Computed values

- O$_{4}$SnZn$_{2}$ in P4$_{1}$22, #91, K in an interstitial position (K$_{\mathrm{i}}$): HSE (remark: a lower state may be missing; this method missed its lab check) most positive stable charge 1 e, lowest stable charge state q 0.00 e
- HfZrO4 in P21, Ti on Hf's site, an ordered alloy: DD-RSH-CAM (remark: the carriers may be the host's own; a charge may not be stable; this method missed its lab check) most positive stable charge 2 e
- ordered Ga$_{0.125}$Al$_{0.875}$N in Cm, #8, Ru on the Al site (Ru$_{\mathrm{Al}}$), ordered compound, not a random alloy, Wyckoff site 4b, 4 × N at d$_{avg}$ = 1.89 Å: DD-RSH-CAM most positive stable charge 3 e, lowest stable charge state q -2 e
- 4H-CSi, F in an interstitial position (F$_{\mathrm{i}}$): r²SCAN with HSE06 band edges (remark: a lower state may be missing) most positive stable charge 1 e, lowest stable charge state q -1 e
- B4 OZn, Ce on the Zn site (Ce$_{\mathrm{Zn}}$): r²SCAN with HSE06 band edges (remark: a further charge may be stable; not checked against measurements) most positive stable charge 2 e, lowest stable charge state q 0.00 e
- tetragonal O$_{2}$Zr, Mg on the Zr site (Mg$_{\mathrm{Zr}}$): DD-RSH-CAM most positive stable charge 2 e, lowest stable charge state q -2 e
- A-type La$_{2}$O$_{3}$, Si on the O site (Si$_{\mathrm{O}}$), 2d site, 4 La + 3 O neighbours, mean distance 2.60 Å: DD-RSH-CAM most positive stable charge 6 e, lowest stable charge state q -2 e
- As on Se's site in free-standing monolayer InSe: HSE (remark: a charge is only barely stable) stable charge state, max. 1 e, minimum stable defect charge q$_{min}$ -1 e